crystal	symmetry	system	theory	remark	result	measured
BeZnS2	P3m1	-2% uniaxial strain along [0001]	rSCAN	-	hole mass (harmonic mean over directions) 0.596 m_e; energy relative to the unstrained cell 3.985 meV/atom; uniaxial stress, positive in tension -3.646 GPa	-
3C-silicon carbide	-	-1.2% isotropic strain within the (001) plane	DFT-PBEsol	doubtful	hole mass (harmonic mean over directions) 0.497 m_e	unstrained SiC (3C, F-43m): hole mass 0.45 m_e
BaBe2N2	#140	in the unit cell of SrBe2N2	DFT-PBEsol	-	hole mass (harmonic mean over directions) 1.267 m_e	-
cubic perovskite cesium cadmium bromide	#221	-	DFT-PBE	doubtful	hole mass (harmonic mean over directions) 1.221 m_e	-
rock-salt CaO	Fm-3m	+1.6% uniaxial strain along [111], other dimensions held	DFT-PBE	-	hole mass (harmonic mean over directions) 0.875 m_e; energy relative to the unstrained cell 2.176 meV/atom; uniaxial stress, positive in tension 3.251 GPa	-
zinc-blende ZnS	F-43m	+1.5% biaxial strain in the (001) plane	DFT (LDA)	-	hole mass (harmonic mean over directions) 0.342 m_e; energy relative to the unstrained cell 2.136 meV/atom	unstrained ZnS (zincblende, F-43m): hole mass 0.59 m_e (300 K)
2H-aluminum nitride	-	+3% axial strain along [11-20] at fixed cross-section	PBE+D3(BJ)	-	hole mass (harmonic mean over directions) 0.648 m_e	-
β-sodium azide	-	+3% axial strain along [0001] at fixed cross-section	DFT-PBEsol	-	hole mass (harmonic mean over directions) 2.330 m_e; energy relative to the unstrained cell 3.524 meV/atom; uniaxial stress, positive in tension 2.716 GPa	-
sodium hexafluoroantimonate	#225	pressure: 6 GPa	DFT-PBEsol	doubtful	hole mass (harmonic mean over directions) 3.735 m_e	-
ordered Sc0.5Ga0.25Al0.25N	#160	-	PW91	-	hole mass (harmonic mean over directions) 0.671 m_e	-
Ga3BP4	#215	-	GLLB-SC	-	hole mass (harmonic mean over directions) 0.326 m_e	-
gamma-copper(I) iodide	-	-	DFT-PBE	-	hole mass (harmonic mean over directions) 0.426 m_e	hole mass 1.4 m_e (from emission band temperature shift, exciton-electron collision emission)
iron pyrite (FeS2)	-	pressure: 15 GPa	GLLB-SC	doubtful	hole mass (harmonic mean over directions) 1.782 m_e	-
ScAlN2	P4/mmm	+3.6% uniaxial strain along [110]	DFT-PBEsol	-	hole mass (harmonic mean over directions) 0.288 m_e; shear modulus (Hill average) 166.9 GPa; Young's modulus (Hill average) 394.4 GPa; energy relative to the unstrained cell 12.42 meV/atom; uniaxial stress, positive in tension 10.65 GPa	-
hexagonal lithium antimonide	-	-	BLYP+D3(BJ)	-	hole mass (harmonic mean over directions) 0.508 m_e	-
GaAl2PSb2	#8	-	DFT-r2SCAN	-	hole mass (harmonic mean over directions) 0.204 m_e	-
perovskite potassium magnesium hydride	-	uniaxial [111] strain of -2.25%	DFT-PBE	-	hole mass (harmonic mean over directions) 0.700 m_e	-
ordered Sc0.25Ga0.25Al0.5N	#99	-	MS2	-	hole mass (harmonic mean over directions) 0.358 m_e	-
ordered In0.5Ga0.5P	#156	-	r2SCAN+rVV10	-	hole mass (harmonic mean over directions) 0.248 m_e	-
Ca4SO3	#221	-	DFT (LDA)	-	hole mass (harmonic mean over directions) 0.658 m_e	-
zinc-blende boron phosphide	-	sheared by +3.38% between the [110] and [001] axes	DFT-PBEsol	-	hole mass (harmonic mean over directions) 0.289 m_e; shear modulus (Hill average) 163.1 GPa; Young's modulus (Hill average) 370.3 GPa; energy relative to the unstrained cell 7.721 meV/atom; shear stress 6.338 GPa	unstrained BP (F-43m): shear modulus 136 GPa, Young's modulus 324 GPa
Na4BrCl3	Pm-3m	-	DFT-PBE	-	hole mass (harmonic mean over directions) 1.185 m_e	-
zinc-blende indium phosphide	-	+0.75% isotropic strain within the (001) plane	DFT-PBEsol	-	hole mass (harmonic mean over directions) 0.101 m_e; energy relative to the unstrained cell 0.757 meV/atom; mean in-plane stress, positive in tension 0.652 GPa	unstrained InP (sphalerite, F-43m): hole mass 0.4 m_e
K5Na3O4	P-43m	-	DFT-PBEsol	doubtful	hole mass (harmonic mean over directions) 5.090 m_e	-